Simulation summary

## outward O diffusion at the Al-terminated (110) surface of γ-TiAl, indices of the four-atom cell, the most weakly bound atom of an adsorbed layer of 10.2 O atoms/nm² (7 per cell), with the others left on the surface, from its most stable site up to 2.15 Å deep to that on the surface
RPBE + harmonic transition-state theory on rescaled rev-vdW-DF2 geometries and vibrations results
remark: not checked against measurements; metastable, as a structure with another adatom moved lies lower; a lower minimum on the inner side makes the barrier from there higher; the saddle leads to a state with another adatom moved
decimal logarithm of the rate constant k in reciprocal seconds at 200 °C: 7.0
decimal logarithm of the rate constant k in reciprocal seconds at 300 °C: 8.0
decimal logarithm of the rate constant k in reciprocal seconds at 400 °C: 8.8